According to r2SCAN with semicore states, an O atom (bonded to 3 Ga at 1.83 to 1.89 Å) in amorphous In-Ga oxide (In:Ga = 1:5) (defect-free, quenched sample 4) (remark: such values missed their lab check; a learned potential made the glass) has a ¹⁷O quadrupolar coupling constant C_Q of 6.50 MHz.
At the LAK on r2SCAN geometries level, an O atom (bonded to 1 In, 2 Ga and 1 Zn at 1.86 to 2.32 Å) in a-InGaZnO (In:Ga:Zn = 3:2:1) (defect-free quenched configuration #5) (remark: such values missed their lab check; a learned potential made the glass) shows a ¹⁷O quadrupolar coupling constant C_Q of -3.10 MHz.